ScZr2Ge3 (space group Cmcm) | DFT-r2SCAN | G: 65 GPa | elastic modulus (E): 165 GPa
Lu3Cu3AlSi2(0 0 1) (space group Cmc21) | DFT-r2SCAN | surface energy per unit area: 1.73 J m-2
HfZr2O6 (space group P42/nmc) | DFT-r2SCAN | magnetization M: 0.00 Bohr magnetons per atom
Bi2Ge2S5 (space group P-3m1) | G₀W₀@r2SCAN | calculated electronic energy gap Eg in the G0W0 approximation: 1.01 eV
Ni6RuZn (space group Fm-3m) | DFT-r2SCAN | enthalpy of formation: -0.02 eV atom⁻¹
KBaCuTeO6(0 1 1) (space group Imm2) | r2SCAN+rVV10 (remark: may be polar) | surface energy per unit area: 0.43 J m-2
NaSn2I3Br2 (space group Cmcm) | DFT-r2SCAN | magnetization M: 0.00 Bohr magnetons per atom
BaTiTeO6 (space group Pnma) | DFT-HSE06 | calculated Eg (direct): 3.55 eV | calculated band-gap energy (incl. SOC): 3.46 eV
Li5CuS3 (space group Imm2) | DFT-HSE06 | V/N: 14.9 Å3/atom
CaCd11Zn11BeO24 (space group P1) | B3LYP | ρ: 5.78 g/cm³ | energy relative to competing phases: 59 meV per atom
Ba2CrS4(1 0 -1) (space group P21/m) | the study of adsorption in HSE06+D4 (starting from r2SCAN's structures) | H* adsorption energy ΔE_ads (hybrid DFT, HSE06+D4): 0.10 eV
Al2CO (space group I-42d) | DFT-r2SCAN | V/N: 11.2 Å3/atom